- Nd-doped tetragonal (P42/nmc) ZrO2 with Nd on 6.25% of cation sites and compensating vacancies on 1.56% of O sites, clamped to the polar phase's (111) plane at 0% biaxial strain, in its own lowest orientation, one quasi-random Zr30Nd2O63 cell: r2SCAN+rVV10 (remark: the tetragonal cell is distorted, and is tetragonal only on average) average Born effective charge of Nd 4.13 e, average Born effective charge of Zr 5.41 e, average Born effective charge of O -2.71 e